Computed values

the reaction cyclo[CH(SiI2)CHCHCHCH]* → (Cp)* + SiI2* on Si-terminated TaSi2(10-12)
functional: r2SCAN+rVV10//rev-vdW-DF2
remark: the same calculation in rev-vdW-DF2 missed its lab check
activation barrier from the adsorbed reactant: 1.12 eV